Task: estimate the PBEsol0 result for V substituting for Ta in Ba2HoTaO6 in Fm-3m (1 in 4).
Answer: net magnetic moment of the simulation cell (spin only) 16 μB and highest spin magnetic moment among all atomic sites 3.946 μB

Q: What does r2SCAN give for W substituting for Mg in MgCN2 in R-3m (1 in 13)?
A: The net magnetic moment of the simulation cell (spin only) is 2 μB.

Q: What does r2SCAN+rVV10 give for zinc-site aluminum (Al(Zn)) (next to 4 Ir and 4 Zn) in TaIrZn₂ in F4̄3m, #216 (1 out of 16) (remark: doubtful: the moment doesn't fit the electron count, so bands are partly filled on this k-mesh)?
A: The net magnetic moment of the simulation cell (spin only) is 0.583 μB and the highest spin magnetic moment among all atomic sites is 0.055 μB.

Q: What does GAM give for neutral copper on the tellurium site (Cu(Te)) in a sheet of Cu₂TeCl₆ (36 atoms/cell)?
A: The net magnetic moment of the simulation cell (spin only) is 1 μB and the highest spin magnetic moment among all atomic sites is 0.412 μB.

Q: What does PBEsol give for lithium-site scandium (Sc(Li)) in antifluorite dilithium oxide (1 out of 32) (remark: doubtful: the moment doesn't fit the electron count, so bands are partly filled on this k-mesh)?
A: The net magnetic moment of the simulation cell (spin only) is 1.778 μB and the highest spin magnetic moment among all atomic sites is 0.315 μB.

Q: What does r2SCAN give for zirconium-site gold (Au(Zr)) in scheelite-type zirconium(IV) silicate (25% Au doping)?
A: The net magnetic moment of the simulation cell (spin only) is 1 μB and the highest spin magnetic moment among all atomic sites is 0.408 μB.

Task: estimate the LAK result for a neutral magnesium monovacancy (V(Mg)) in MgIn₂SnO₆ in R3, #146 (40 atoms/cell).
Answer: net magnetic moment of the simulation cell (spin only) 2 μB and highest spin magnetic moment among all atomic sites 0.333 μB

Q: What does r2SCAN give for iodine-site tellurium (Te(I)) in a sheet of Ca₂MnI₆ (1 out of 24)?
A: The net magnetic moment of the simulation cell (spin only) is 19 μB and the highest spin magnetic moment among all atomic sites is 4.662 μB.

Task: estimate the PBEsol result for chlorine-site iodine (I(Cl)) (site 2 of 3) in K₂MnHgCl₆ in P1̄, #2 (1 out of 18) (remark: not the ground state).
Answer: net magnetic moment of the simulation cell (spin only) 15 μB and highest spin magnetic moment among all atomic sites 4.313 μB

Task: estimate the PBEsol result for a neutral zinc monovacancy (V(Zn)) in MgZnSeTe in R3m, #160 (28 atoms/cell) (remark: doubtful).
Answer: net magnetic moment of the simulation cell (spin only) 0.180 μB and highest spin magnetic moment among all atomic sites 0.030 μB

Q: What does optB88-vdW give for neutral fluorine at an interstitial site (Fᵢ) in Cu₂GaAlO₄ in Pmma, #51 (32 atoms/cell)?
A: The net magnetic moment of the simulation cell (spin only) is 0.999 μB and the highest spin magnetic moment among all atomic sites is 0.286 μB.

Task: estimate the HSE06 result for iron-site manganese (Mn(Fe)) in Ruddlesden-Popper Sr₃Fe₂O₆ (1 out of 8) (remark: not the ground state).
Answer: net magnetic moment of the simulation cell (spin only) 39 μB and highest spin magnetic moment among all atomic sites 3.995 μB

Task: estimate the r2SCAN result for aluminum-site germanium (Ge(Al)) in CoAl₂S₄ in I4₁/amd, #141 (1 out of 8) (remark: not the ground state; doubtful: the moment doesn't fit the electron count, so bands are partly filled on this k-mesh).
Answer: net magnetic moment of the simulation cell (spin only) 11.11 μB and highest spin magnetic moment among all atomic sites 2.385 μB

Task: estimate the r2SCAN result for zinc-site rhodium (Rh(Zn)) (site 2 of 2) in 4H-zinc monosulfide (1 out of 16).
Answer: net magnetic moment of the simulation cell (spin only) 3 μB and highest spin magnetic moment among all atomic sites 1.738 μB

Task: estimate the HSE06 result for indium-site cadmium (Cd(In)) (next to 1 As and 3 Sb) in InAlAsSb in R3m, #160 (1 out of 8) (remark: doubtful).
Answer: net magnetic moment of the simulation cell (spin only) 0.000 μB and highest spin magnetic moment among all atomic sites 0.000 μB

Q: What does BEEF-vdW give for selenium-site germanium (Ge(Se)) in zinc-blende beryllium selenide in F4̄3m, #216 (1 out of 27)?
A: The net magnetic moment of the simulation cell (spin only) is 1.999 μB and the highest spin magnetic moment among all atomic sites is 0.526 μB.

Task: estimate the optB86b-vdW result for platinum-site iron (Fe(Pt)) in 1T-platinum disulphide in P3̄m1, #164 (16.7% Fe doping) (remark: doubtful: the moment doesn't fit the electron count, so bands are partly filled on this k-mesh).
Answer: net magnetic moment of the simulation cell (spin only) 1.157 μB and highest spin magnetic moment among all atomic sites 1.050 μB

Q: What does r2SCAN give for a neutral indium monovacancy (V(In)) in famatinite-type In₀.₂₅Ga₀.₇₅P in I4̄2m, #121 (32 atoms/cell) (remark: doubtful: the moment doesn't fit the electron count, so bands are partly filled on this k-mesh)?
A: The net magnetic moment of the simulation cell (spin only) is 0.775 μB and the highest spin magnetic moment among all atomic sites is 0.093 μB.

Q: What does PBEsol give for iron-site cobalt (Co(Fe)) in Fe₂AlGe in Fm3̄m, #225 (1 out of 16) (remark: doubtful)?
A: The net magnetic moment of the simulation cell (spin only) is 0.000 μB.

Task: estimate the PBEsol result for a neutral gallium monovacancy (V(Ga)) (site 2 of 7) in Ga₇P₄As₂Sb in Cm, #8 (42 atoms/cell) (remark: doubtful: the moment doesn't fit the electron count, so bands are partly filled on this k-mesh).
Answer: net magnetic moment of the simulation cell (spin only) 0.791 μB and highest spin magnetic moment among all atomic sites 0.079 μB

Task: estimate the PBEsol+D3 result for neutral fluorine at an interstitial site (Fᵢ) in Mg₂HgZnS₄ in P3m1, #156 (32 atoms/cell) (remark: doubtful).
Answer: net magnetic moment of the simulation cell (spin only) 0.000 μB and highest spin magnetic moment among all atomic sites 0.000 μB

Q: What does r2SCAN give for sulfur-site chlorine (Cl(S)) (next to 2 Cu and 1 V) in RbCu₂VS₄ in Ama2, #40 (1 out of 16)?
A: The net magnetic moment of the simulation cell (spin only) is 1 μB and the highest spin magnetic moment among all atomic sites is 0.942 μB.

Task: estimate the r2SCAN+rVV10 result for tin-site tantalum (Ta(Sn)) in rock-salt stannous selenide (1 out of 16) (remark: doubtful: the moment doesn't fit the electron count, so bands are partly filled on this k-mesh).
Answer: net magnetic moment of the simulation cell (spin only) 2.098 μB and highest spin magnetic moment among all atomic sites 1.246 μB

Task: estimate the rVV10 result for nitrogen-site nickel (Ni(N)) in pyrite-type platinum dinitride (1 out of 16).
Answer: net magnetic moment of the simulation cell (spin only) 1 μB and highest spin magnetic moment among all atomic sites 0.470 μB